Calculated properties

At the DFT-PBEsol level, wolframite-type GaTaO₄ ((001)-plane biaxial strain: -1.2%) shows a volume of 10.5 Å³ per atom.
According to OFR2, Ba3PtAu2As3 (space group R32) has a volume of 26.3 Å³ per atom.
According to DFT-HSE06, SrEuIr4Ge4 (space group Cmmm) has a volume of 18.7 Å³ per atom.
According to DFT-r2SCAN, intermetallic TaNiCo₂Cu₂ (space group Imm2, #44) has a volume of 12.0 Å³ per atom.
At the DFT-PBEsol level, NaLiO (sodium lithium oxide) (space group F-43m, #216) shows a volume of 11.4 Å³ per atom.
According to LAK, δ-Pd2Al3 (space group P-3m1) has a volume of 16.4 Å³ per atom.
According to r²SCAN+D3(BJ), SbSeBr (space group P2₁/m, #11) has a volume of 30.8 Å³ per atom.
At the DFT (LDA) level, Pb₃Sn₂S₄Se (space group R3m, #160) ((0001)-plane biaxial strain: +1.6%) shows a volume of 24.7 Å³ per atom.
According to DFT-r2SCAN, MgInCl3 (space group Pm-3m) has a volume of 24.4 Å³ per atom.
According to DFT-PBEsol, LuCuNO (space group P4/mmm, #123) has a volume of 11.4 Å³ per atom.
According to DFT-PBEsol, Na₂SnGeBr₆ (space group R3, #146) has a volume of 30.7 Å³ per atom.
At the PET-OMAD-S (machine-learned potential) level, NiSbAs (space group P2₁/c, #14) shows a volume of 18.3 Å³ per atom.